With hybrid DFT (HSE06), we obtain for SnHg₂Se₄(001) (I-4, no. 82) (top layer a half-occupied layer of Hg, then 2 Se, from the bulk band edges) an ionisation energy of 5.89 eV.
Calculations on CrAlF₆(01-12) (R-3, no. 148) (top layer F, then 2 F, from the bulk band edges) with r2SCAN+U yield an ionisation energy of 9.77 eV.
Calculations on Rb₂SiAs₂(110) (Ibam, no. 72) (top layer Rb, then As, from the bulk band edges) with hybrid DFT (HSE06) (remark: The ionisation energy lies outside the usual range, so it may be wrong) yield an ionisation energy of 1.89 eV.
With DFT (r2SCAN), we obtain for AlCuSeS(010) (Cc, no. 9) (top layer Cu, then AlSeS, from the bulk band edges) an ionisation energy of 5.49 eV.
Calculations on ZrCuAgTe₃(100) (C2/m, no. 12) (top layer Cu, then Te, from the bulk band edges) with hybrid DFT (HSE06) yield an ionisation energy of 4.97 eV.
With hybrid DFT (HSE06), we obtain for Bi₂TbO₄Br(001) (P4/mmm, no. 123) (top layer a half-occupied layer of Br, then Bi, from the bulk band edges) (remark: 4f levels left out) an ionisation energy of 7.40 eV.
Calculations on MnKHP₃O₁₀(110) (C2/c, no. 15) (top layer a half-occupied layer of MnH, then K, from the bulk band edges) with r2SCAN+U yield an ionisation energy of 6.39 eV.
With DFT (r2SCAN), we obtain for the (110) surface of Sr5Cu2O8 (I4/mmm) (ending in half a plane of Sr over 4 O, from the bulk band edges) (remark: The ionisation energy lies outside the usual range, so it may be wrong) an ionisation energy of 1.31 eV.
Calculations on W₂NdKO₈(110) (C2/m, no. 12) (top layer O, then O and KNdO₂, from the bulk band edges) with hybrid DFT (HSE06) (remark: 4f levels left out) yield an ionisation energy of 7.26 eV.
Calculations on Sr₆YRhB₆O₁₈(31-42) (R-3, no. 148) (top layer Sr (out of Sr₂BO), then O, a half-occupied layer of O, a half-occupied layer of O, SrBO (out of Sr₂BO) and SrB₂O₃, from the bulk band edges) with hybrid DFT (HSE06) yield an ionisation energy of 5.91 eV.
Calculations on the (11-23) surface of Li7NbO6 (R3) (ending in Li over Li and Li, from the bulk band edges) with DFT (r2SCAN) yield an ionisation energy of 4.89 eV.
With hybrid DFT (HSE06), we obtain for Sr₅Ge₂P₆(010) (Pbam, no. 55) (top layer Sr, then P, from the bulk band edges) an ionisation energy of 2.15 eV.